First-principles data

IrCu (space group P4mm, #99)
functional: PBEsol
bulk modulus: 248 GPa